We ran r2SCAN meta-GGA on an O atom (bonded to 2 In and 1 Ga; 2.77 Å from the defect) at interstitial H (charge -1; as H on metal; nearest metals Zn at 1.7 Å, Ga at 1.7 Å, Ga at 3.1 Å, Ga at 3.4 Å and Zn at 3.5 Å) in amorphous multicomponent oxide with In, Ga and Zn cations in a mole ratio of 2:2:1 (remark: such values missed their lab check; a learned potential made the glass; usually not the lowest form at this charge) and found that its quadrupole coupling C_Q of ¹⁷O is 4.89 MHz and its field-gradient asymmetry η is 0.84.

We ran LAK on r²SCAN geometries on an O atom (bonded to 1 In and 2 Ga at 1.82 to 2.21 Å) in amorphous InGaZnO4 of low density (5.53 g/cm³) (defect-free, quenched sample 7) (remark: such values missed their lab check; a learned potential made the glass) and found that its quadrupole coupling C_Q of ¹⁷O is 5.12 MHz.

We ran LAK on r²SCAN geometries on an O atom (bonded to 1 In, 1 Ga and 1 Zn at 1.91 to 2.26 Å) in amorphous multicomponent oxide with In, Ga and Zn cations in a mole ratio of 3:1:2 (non-defective cell, melt-quench realization 5) (remark: such values missed their lab check; a learned potential made the glass) and found that its quadrupole coupling C_Q of ¹⁷O is 3.16 MHz.

When an O atom (bonded to 4 In at 2.17 to 2.32 Å) in amorphous multicomponent oxide with In, Ga and Zn cations in a mole ratio of 2:1:1 (non-defective cell, melt-quench realization 3) is calculated with r2SCAN meta-GGA (remark: such values missed their lab check; a learned potential made the glass), the quadrupole coupling C_Q of ¹⁷O is -2.90 MHz and the field-gradient asymmetry η is 0.16.

When an O atom (bonded to 1 Ga and 2 Zn; 2.86 Å from the defect) at an O vacancy holding one H (charge +1; as H on metal; the missing O was bonded to 4 Zn; nearest metals Zn at 1.8 Å, Zn at 2.0 Å, Zn at 2.5 Å, Zn at 3.0 Å and Ga at 3.0 Å) in a-Ga-Zn-O (cation ratio Ga:Zn = 1:2) is calculated with r2SCAN meta-GGA (remark: such values missed their lab check; a learned potential made the glass), the quadrupole coupling C_Q of ¹⁷O is 5.30 MHz and the field-gradient asymmetry η is 0.29.

When an O atom (bonded to 3 Ga; 3.87 Å from the defect) at an O vacancy (charge +2; the missing O was bonded to 3 Ga; nearest metals Ga at 2.0 Å, Ga at 2.1 Å, Ga at 2.5 Å, In at 3.0 Å and Ga at 3.3 Å) in a-In-Ga-O (cation ratio In:Ga = 1:5) is calculated with r2SCAN meta-GGA (remark: such values missed their lab check; a learned potential made the glass), the quadrupole coupling C_Q of ¹⁷O is 6.59 MHz and the field-gradient asymmetry η is 0.24.